First-principles data

Task: estimate the HSEsol result for Sc2GeSiO7 [Cm].
Answer: computed Eg 6.48 eV

Task: estimate the B3LYP result for wurtzite AlN (-1% (101̄0) biaxial strain).
Answer: computed Eg 6.10 eV
When unstrained AlN (2H, P63mc) is measured, the band gap is 6.2 eV (300 K).